DFT results

formula; system; functional; remark; result
O dangling bond (backed by one Al and one H) near the interface of amorphous Al2O3 on monolayer WSe2; 0.9 Å into the amorphous Al2O3 from interface 2, total charge 0, reaction: O-H + H′2 → O-H′ + HH′; HISS + transition-state theory with a kT/h prefactor; "one path at one site in one model; an end point may not be fully relaxed; more than one step, with one saddle converged; not checked against measurements"; "log10 of the zero-point-corrected forward rate per second (at 125 °C) -8.5; log10 of the zero-point-corrected forward rate per second (at 400 °C) 0.5; log10 of the zero-point-corrected reverse rate per second (at 125 °C) -8.5; log10 of the zero-point-corrected reverse rate per second (at 400 °C) 0.5"
oxygen vacancy near the interface between nitrided SiO2 and the polar faces of 4H-SiC; 5.6 Å into the amorphous SiO2 from interface 1, the Si face, (0001), of 4H-SiC against nitrided SiO2, total charge +1, reaction: Si-H-Si → Si-Si + H on a nearby anion; HISS + transition-state theory with a kT/h prefactor; "one path at one site in one model; not checked against measurements"; "log10 of the zero-point-corrected forward rate per second (at 125 °C) -21.6; log10 of the zero-point-corrected forward rate per second (at 400 °C) -7.2; log10 of the zero-point-corrected reverse rate per second (at 125 °C) -13.2; log10 of the zero-point-corrected reverse rate per second (at 400 °C) -2.3"
ordinary bond between two Si atoms near the boundary between SiO2 and Si0.75Ge0.25(001) epitaxially strained to Si; 1.5 Å into the Si0.75Ge0.25 from interface 1, total charge 0, reaction: Si-Si + H2O → Si-OH + H-Si; HISS + transition-state theory with a kT/h prefactor; "one path at one site in one model; a route with other bond changes is lower; more than one step, with one saddle converged; HSE06 and r2SCAN have different tops; not checked against measurements"; "log10 of the zero-point-corrected forward rate per second (at 125 °C) -24.2; log10 of the zero-point-corrected forward rate per second (at 400 °C) -8.8; log10 of the zero-point-corrected reverse rate per second (at 125 °C) -25.2; log10 of the zero-point-corrected reverse rate per second (at 400 °C) -9.4"
intact Si-O bond near the HfSiO4/Si interface on the (001) face; 0.1 Å into the Si from interface 1, the upper (001) face of Si against HfSiO4, total charge 0, reaction: Si-O + H2 → Si-H + H-O; HSE06 + transition-state theory with a kT/h prefactor; "one path at one site in one model; not checked against measurements"; "log10 of the zero-point-corrected forward rate per second (at 125 °C) -13.7; log10 of the zero-point-corrected forward rate per second (at 400 °C) -2.6; log10 of the zero-point-corrected reverse rate per second (at 125 °C) 0.6; log10 of the zero-point-corrected reverse rate per second (at 400 °C) 5.8"
a Si dangling bond (backed by three O) near the interface of SiO2 on Si0.5Ge0.5(001) strained to Si; 3.6 Å into the amorphous SiO2 from interface 2, total charge 0, reaction: Si-H + H2O → Si-OH + H2; HSE06 + transition-state theory with a kT/h prefactor; "one path at one site in one model; an end point may not be fully relaxed; not checked against measurements"; "log10 of the zero-point-corrected forward rate per second (at 125 °C) -4.8; log10 of the zero-point-corrected forward rate per second (at 400 °C) 2.7"
intact Si-O bond near the HfO2/Si interface on the (001) face; 0.4 Å into the Si from interface 1, the upper (001) face of Si against HfO2, total charge 0, reaction: Si-O + H2 → Si-H + H-O; HISS + transition-state theory with a kT/h prefactor; "one path at one site in one model; not checked against measurements"; "log10 of the zero-point-corrected forward rate per second (at 125 °C) -16.2; log10 of the zero-point-corrected forward rate per second (at 400 °C) -4.1"
threefold-coordinated Si with two Si and one O neighbours and a dangling bond, near the SiO2/Si(001) interface (model 3); 0.7 Å into the Si from interface 2, total charge 0, reaction: Si-H + HF → Si-F + H2; r2SCAN + transition-state theory with a kT/h prefactor; "one path at one site in one model; an end point may not be fully relaxed; not checked against measurements"; "log10 of the zero-point-corrected forward rate per second (at 125 °C) -1.0; log10 of the zero-point-corrected forward rate per second (at 400 °C) 4.9"
V_O near the interface of orthorhombic Hf0.5Zr0.5O2 with its (100) face on amorphous SiO2; 1.8 Å into the amorphous SiO2 from interface 1, total charge 0, reaction: Si-Si + HF → Si-F + H-Si; RPBE + transition-state theory with a kT/h prefactor; "one path at one site in one model; an end point may not be fully relaxed; may include a change elsewhere in the stack; not checked against measurements"; "log10 of the zero-point-corrected forward rate per second (at 125 °C) -7.4; log10 of the zero-point-corrected forward rate per second (at 400 °C) 1.1"
an O dangling bond (backed by one Ge) near the interface of GeO2 on Ge(110); 1.8 Å into the amorphous GeO2 from interface 1, total charge 0, reaction: O-H → bare O + H in a nearby bond; HSE06 + transition-state theory with a kT/h prefactor; "one path at one site in one model; not checked against measurements"; "log10 of the zero-point-corrected forward rate per second (at 125 °C) -23.9; log10 of the zero-point-corrected forward rate per second (at 400 °C) -8.6"
vacant O site near the amorphous HfO2/monolayer MoS2 interface; 3.1 Å into the amorphous HfO2 from interface 1, total charge +2, reaction: among the atoms of H in the O vacancy + H on a nearby anion, a step that breaks O-H and forms Hf-H, O-H and O-H; HSE06+D3(BJ) + transition-state theory with a kT/h prefactor; "one path at one site in one model; a more direct path may be much lower; not checked against measurements"; "log10 of the zero-point-corrected forward rate per second (at 125 °C) -7.8; log10 of the zero-point-corrected forward rate per second (at 400 °C) 0.9; log10 of the zero-point-corrected reverse rate per second (at 125 °C) -4.5; log10 of the zero-point-corrected reverse rate per second (at 400 °C) 2.8"
Si3≡Si• dangling bond near the Al2O3/Si(001) interface; 0.5 Å into the Si from interface 2, the lower (001) face of Si against Al2O3, total charge 0, reaction: Si-H + H′2 → Si-H′ + HH′; HISS + transition-state theory with a kT/h prefactor; "one path at one site in one model; the same calculation in HSE06 missed its lab check"; "log10 of the zero-point-corrected forward rate per second (at 125 °C) -21.8; log10 of the zero-point-corrected forward rate per second (at 400 °C) -7.4; log10 of the zero-point-corrected reverse rate per second (at 125 °C) -20.5; log10 of the zero-point-corrected reverse rate per second (at 400 °C) -6.6"
V_O near the interface of orthorhombic HfO2 with its (100) face on amorphous SiO2; 0.6 Å into the amorphous SiO2 from interface 1, total charge +1, reaction: H in the O vacancy → the vacancy + H on a nearby anion; r2SCAN + transition-state theory with a kT/h prefactor; "one path at one site in one model; not checked against measurements"; "log10 of the zero-point-corrected forward rate per second (at 125 °C) -17.3; log10 of the zero-point-corrected forward rate per second (at 400 °C) -4.8; log10 of the zero-point-corrected reverse rate per second (at 125 °C) 8.1; log10 of the zero-point-corrected reverse rate per second (at 400 °C) 10.3"
a Ge dangling bond (backed by two Ge and one O) near the interface of HfO2 on Ge(001); 0.4 Å into the Ge from interface 2, the lower (001) face of Ge against HfO2, total charge 0, reaction: Ge-H → H in one of that atom's back bonds; HSE06 + transition-state theory with a kT/h prefactor; "one path at one site in one model; not checked against measurements"; "log10 of the zero-point-corrected forward rate per second (at 125 °C) -5.4; log10 of the zero-point-corrected forward rate per second (at 400 °C) 2.3; log10 of the zero-point-corrected reverse rate per second (at 125 °C) 5.9; log10 of the zero-point-corrected reverse rate per second (at 400 °C) 9.0"
dangling bond on an As atom back-bonded to one As, one Ga and one In, near the interface between Al2O3 and In0.5Ga0.5As(001) terminated by As; 1.4 Å into the In0.5Ga0.5As from interface 2, the lower As-terminated (001) face of In0.5Ga0.5As against Al2O3, total charge 0, reaction: As-H → H in one of that atom's back bonds; RPBE + transition-state theory with a kT/h prefactor; "one path at one site in one model; the bonds that change differ from those named; the reactants have a lower arrangement; not checked against measurements"; "log10 of the zero-point-corrected forward rate per second (at 125 °C) 8.3; log10 of the zero-point-corrected forward rate per second (at 400 °C) 10.4"